Calculated properties

Within PBEsol, a V(N)× center (next to 4 Si) in cubic ordered Ge0.5Si2.5N4 (space group F-43m) (28-site supercell) (remark: doubtful) is found to have a net spin moment of the cell of 0.332 μB and a largest spin moment on one atom of 0.063 μB.

Within PBE+D3(BJ), an As(Se) center in trigonal SnSSe (space group P-3m1) (1 out of 8) (remark: doubtful: the moment doesn't fit the electron count, so bands are partly filled on this k-mesh) is found to have a net spin moment of the cell of 0.778 μB and a largest spin moment on one atom of 0.212 μB.

A Se(Cl) center (site 2 of 3) in orthorhombic Cs6Cl5Br (space group Cmmm) (Se doping level: 20%) was studied in MS2, where its net spin moment of the cell equals 1 μB and its largest spin moment on one atom equals 0.553 μB.

Within r2SCAN, a V(Ti)× center in tetragonal ordered Sr0.5Ca0.5TiO3 (space group I-42m) (40-site supercell) is found to have a net spin moment of the cell of 3.998 μB and a largest spin moment on one atom of 0.407 μB.

Within PBEsol, a neutral Ti vacancy (site 1 of 2) in BaSrTi2O6 (space group R3m) (30-atom cell) is found to have a net spin moment of the cell of 3.999 μB and a largest spin moment on one atom of 0.554 μB.

A V(Cd)× center in spinel CdIn2O4 (28-site supercell) was studied in PBE+D3(BJ), where its net spin moment of the cell equals 2 μB and its largest spin moment on one atom equals 0.522 μB.

Zn substituting for Al (site 2 of 2) in InGaAl2O6 (space group R3) (1 in 8) was studied in PBEsol, where its net spin moment of the cell equals 0.999 μB and its largest spin moment on one atom equals 0.090 μB.

Within r2SCAN, a neutral P vacancy in NaZnP (space group P4/nmm) (24-atom cell) (remark: doubtful) is found to have a net spin moment of the cell of 0.480 μB and a largest spin moment on one atom of 0.033 μB.

Within r2SCAN, a V(B)× center in tetragonal BN (space group I-4m2) (32-atom simulation cell, -2% equibiaxial strain parallel to (001)) is found to have a net spin moment of the cell of 3 μB and a largest spin moment on one atom of 0.260 μB.

Te substituting for P (site 1 of 2) in Al3AsP2 (space group P3m1) (1 in 18) was studied in PBEsol+D3 (remark: doubtful), where its net spin moment of the cell equals 0.037 μB and its largest spin moment on one atom equals 0.001 μB.

Within LDA, an Al(Ge) center in trigonal GeSi11 (space group P3m1) (1 out of 4) (remark: doubtful: the moment doesn't fit the electron count, so bands are partly filled on this k-mesh) is found to have a net spin moment of the cell of 0.555 μB and a largest spin moment on one atom of 0.032 μB.

A Sb(Sn) center in 1T-SnS2 (1 out of 9) was studied in r2SCAN+rVV10 (remark: doubtful), where its net spin moment of the cell equals 0.481 μB and its largest spin moment on one atom equals 0.077 μB.

A Na(Pb) center in beta-PbF2 (1 out of 8) was studied in LDA (remark: doubtful), where its net spin moment of the cell equals 0.001 μB and its largest spin moment on one atom equals 0.000 μB.

A S(Mo)× center in trigonal ordered W0.5Mo0.5SSe (space group P3m1) (24-site supercell) was studied in PBE+D3(BJ) (remark: doubtful: the moment doesn't fit the electron count, so bands are partly filled on this k-mesh), where its net spin moment of the cell equals 0.563 μB and its largest spin moment on one atom equals 0.058 μB.

Within PBEsol, a V(Sc)× center in trigonal YScInN3 (space group P3m1) (24-site supercell) (remark: doubtful) is found to have a net spin moment of the cell of 0.972 μB.

A N(O) center (site 3 of 3) in orthorhombic SiO2 (space group Ima2) (N doping level: 12.5%) was studied in r2SCAN+D4, where its net spin moment of the cell equals 1 μB and its largest spin moment on one atom equals 0.576 μB.